Ca2YS3 (space group P-3m1) was studied in DFT-LDA, where its single-crystal elastic constant C33 equals 132.2 GPa, its single-crystal elastic constant C44 equals 69.17 GPa, its Poisson's ratio (Hill) equals 0.227, its longitudinal sound velocity vl (polycrystalline) equals 6.552 km s⁻¹, its aggregate shear-wave velocity VS equals 3.892 km s⁻¹ and its Debye temperature ΘD from the average sound velocity equals 465.8 K. WPd3 (space group No. 123) was studied in DFT-LDA, where its theoretical band gap Eg equals 0.00 eV. Within DFT (PBEsol), Cu2Ga2S3Te (space group No. 5) is found to have a softest optical mode frequency at q = 0 (negative if unstable) of 68.65 cm⁻¹. Within GFN1-xTB (tight binding), Cu7Cd (space group No. 225) is found to have a shear modulus (VRH average) of 12.57 GPa, a polycrystalline Young's modulus (Hill) of 35.53 GPa, a single-crystal elastic constant C11 of 77.39 GPa, a single-crystal elastic constant C12 of 64.01 GPa, a single-crystal elastic constant C44 of 19.14 GPa and a Poisson's ratio (Hill) of 0.413. Within HSE06 hybrid DFT, Re3Cr2 (space group No. 123) (remark: doubtful: it includes the strain energy of another functional's geometry) is found to have an E_form of 0.43 eV per atom. Ir2Pt2Ni3Al7 (space group No. 123) was studied in MACE-MPA-0 (machine-learned potential), where its shear modulus (VRH average) equals 67.15 GPa, its polycrystalline Young's modulus (Hill) equals 181.4 GPa, its single-crystal elastic constant C11 equals 290.4 GPa, its single-crystal elastic constant C12 equals 145.3 GPa, its single-crystal elastic constant C13 equals 185.1 GPa and its single-crystal elastic constant C33 equals 219.7 GPa. Within MACE-MPA-0 (machine-learned potential), RuWMoO8 (space group No. 8) ((100) biaxial strain, ε = +1.5%) is found to have a volume per atom of 14.2 A^3/atom. Nb3W3Mo2 (space group No. 35) was studied in SevenNet-l3i5 (machine-learned potential), where its volume per atom equals 16.8 A^3/atom. Within SevenNet-0 (machine-learned potential), BeMnS2 (space group No. 122) is found to have a shear modulus (VRH average) of 28.21 GPa, a polycrystalline Young's modulus (Hill) of 75.28 GPa, a Poisson's ratio (Hill) of 0.334, a longitudinal sound velocity vl (polycrystalline) of 6.135 km s⁻¹, an aggregate shear-wave velocity VS of 3.060 km s⁻¹ and a Debye temperature ΘD from the average sound velocity of 392.6 K. V3Se4 (space group P-1) (-1.5% uniaxial strain along [001]) was studied in r2SCAN meta-GGA (remark: doubtful: it relaxed to a cell whose proportions differ from the given one's by over 8%), where its theoretical band gap Eg equals 0.04 eV. YPdGa (space group No. 189) (-2.4% (0001) biaxial strain, out-of-plane dimension fixed) was studied in r2SCAN meta-GGA, where its avg. in-plane stress (+ = tension) equals -6.306 GPa. MgSiB4 (space group P6/mmm) was studied in r2SCAN meta-GGA, where its DOS near EF (about ±0.2 eV) equals 0.143 states/eV per atom.